Calculated properties

formula, space group, case, theory, result
CuIn3As2Se2, P-4m2, -, PBEsol, volume 26.2 Å³ per atom
gamma-TaNO, -, "(001) plane strained biaxially by -2.4%, remaining dimensions unchanged", PBEsol, lowest optical phonon at the zone centre (negative if imaginary) 75.83 cm⁻¹; mean electronic relative permittivity 7.380; long-wavelength refractive index (mean over directions) 2.717